GdMg11FeSi11O36 (Pm) by HSEsol → volume 8.2 Å3/atom
Cu7Se4 (P-43m) by LDA → volume 15.8 Å3/atom
Pb2Sc5Zr2N6 (P63/mmc) by r2SCAN+rVV10 → volume 14.2 Å3/atom
MnFeCo (P21/m) by r²SCAN → volume 12.2 Å3/atom
Rb3BO4 (P21/c) by HSE06 → volume 19.4 Å3/atom
Li2IrGe (F-43m) by PBEsol → volume 12.8 Å3/atom
In2W3N6 (P6322) by r²SCAN → volume 11.4 Å3/atom
ZrPbB (R-3m) by PBEsol → volume 17.8 Å3/atom
CsLiO (Cmce) by HSE06 → volume 23.6 Å3/atom
LiRuAl2 (Fm-3m) by r²SCAN → volume 13.4 Å3/atom
delta-Pd2Al3 by MS2 → volume 15.8 Å3/atom
Ca2LaRuO6 (Pc) by r²SCAN → volume 13.2 Å3/atom